DFT results

With r2SCAN+SOC, we obtain for a (001)-oriented surface of ZrIr$_2$ (I4$_1$/amd, no. 141) (12.3-Å-thick slab) (remark: doubtful: it includes the strain energy of another functional's geometry) a specific surface energy of 2.54 J m⁻². Calculations on SrCa4S5 (C2/m) with mTASK yield a hole effective mass (harmonic mean over directions) of 0.624 m₀. With r2SCAN, we obtain for CaB$_2$C$_2$ (I4/mcm, no. 140) a hole effective mass (harmonic mean over directions) of 0.514 m₀, a Voigt–Reuss–Hill shear modulus of 102.6 GPa, a VRH Young's modulus of 248.2 GPa, a C$_{11}$ of 439.6 GPa, a C$_{12}$ of 227.1 GPa and a C$_{13}$ of 17.41 GPa. With PET-MAD-S 1.6+D3(BJ) (machine-learned potential), we obtain for Ba4SiCl4 (C2/m) a lowest q = 0 optical phonon frequency ν$_{opt}$ (minus sign if imaginary) of 42.01 1/cm.